Calculated properties

TaIrRhZn in I-4m2, +1.5% uniaxial strain along [001] / PET-OMat-S (machine-learned potential) (remark: without LO-TO splitting) / highest optical phonon frequency at Γ 193 cm-1
trigonal Si5C in No. 156 / r²SCAN / min. optical phonon freq. at Γ (imag. as negative) 109.3 cm-1
tetragonal PdPt3 in No. 139, +1.5% biaxial strain in the (001) plane / AM05 / mean density of states in a window of roughly ±0.2 eV centred on EF 1.762 states/eV per atom / average band velocity magnitude at EF 3.077 10⁵ m/s / ΔE vs. the undeformed cell 4.114 meV atom⁻¹ / mean in-plane normal stress in the tension-positive convention 2.924 GPa
trigonal MoTi4Nb in No. 156 / PET-OMat-S (machine-learned potential) (remark: without LO-TO splitting) / highest optical phonon frequency at Γ 238 cm-1